[r²SCAN+rVV10] TbSbTe in P4/nmm (remark: 4f moments left out): net magnetic moment = 0.00 μB/atom
[r²SCAN] Zr2PtAl3 in R-3m, (01-12) surface: work function = 3.91 eV
[r²SCAN] TlBa2SbO6 in Fm-3m, (111) surface plane (remark: may be polar): surface energy = 1.30 J/m2
[r²SCAN+rVV10] HfIn in P4/mmm, (100) surface plane: work function = 4.26 eV
[PBE0] MoSi8As7S8 in P1: band gap by PBE0 = 2.08 eV
[r²SCAN] ordered Hf1.5Zr0.5N in C2/m, neutral N vacancy defect: energy of a vacancy of the most electronegative element = 4.10 eV, change of the net moment by a vacancy = 0.00 μB
[r²SCAN] Ir2InB2 in I4/mmm: density = 13.70 g/cm³, energy above competing phases = 15 meV/atom, cohesive energy = 6.02 eV/atom, states at Fermi level = 0.35 per eV per atom
[G₀W₀@r²SCAN] Y4Ga2O9 in P2_1/c, start: r²SCAN: least direct gap by G0W0 from r2SCAN = 6.07 eV, excess of the least direct gap over the band gap by G0W0 from r2SCAN = 0.00 eV